{"formula": "α-quartz silica", "sg": "No. 154", "case": "(Al_Si–C_Si) defect complex, charge state -1", "xc": "r2SCAN", "Bader charge of Si (one atom 4.4 Å from the defect's centre) [e]": 3.22}
{"formula": "Ru₂Si", "sg": "No. 62", "case": "Siᵢ defect", "xc": "r2SCAN", "remark": "not checked against measurements", "effective formation energy (stoichiometric crystal at 300 °C) [eV]": 2.96}